First-principles data

Ti2IrAl3 [P63/mmc], Co(Ir), substituted fraction x = 1/6 by PBEsol+DMFT → maximum long-time d-shell magnetic moment in the paramagnetic phase 0.422 μB, largest instantaneous d-electron local moment 1.669 μB